| formula | case | method | remark | result |
|---|---|---|---|---|
| bare Cu(111) | reaction RuO4 → RuO4* (between the inhibitors) at a full inhibitor layer of butanoic acid (bound by nPrCOOH → C4H7O2* + ½ H2; 6.1 per nm²), 1.48 nm² cell, gas at 10 Pa | transition-state theory on optB88-vdW//r2SCAN+rVV10 | not checked against measurements; from a constrained structure, not a true saddle; the adsorbed precursor is ionized, so this holds only at about one per cell; the inhibitors move aside, over an unknown barrier; the top may be a constrained point on the way into the layer; with estimated vibrations | log10[k(250 °C)/s⁻¹] for the adsorbed precursor state reacting -5.5 |
| bare TiN(100) | reaction WF6 → WF6* (between the inhibitors) at a full inhibitor layer of acetylacetone (enol) (bound by Hacac → C5H7O2* + ½ H2; 3.4 per nm²), less one molecule per cell,, 1.78 nm² cell, gas at 10 Pa | transition-state theory on rev-vdW-DF2//r2SCAN+rVV10 | not checked against measurements; from a constrained structure, not a true saddle; its electronic state is in doubt; the adsorbed precursor is ionized, so this holds only at about one per cell; the top may be a constrained point on the way into the layer; with estimated vibrations | log10[k(400 °C)/s⁻¹] for the adsorbed precursor state reacting 8.3 |